Computed values

Compound & System & Method & Remark & O 1s chemical shift from oxygen bonded to 2 H in the free H2O molecule, vacuum-referenced by adding the adsorbate-free surface's work function [eV] \\
\hline
clean C54-TiSi2(001) & O atom (bonded to O, and to Ti of the surface) of intact adsorbed O2, 0.64 nm⁻² coverage & PBEsol ΔSCF on r²SCAN+rVV10 geometries & not checked against measurements; the thin slab distorts; the surface is metastable, as it has a lower form; at best metastable, as a reacted form is lower & -4.74 \\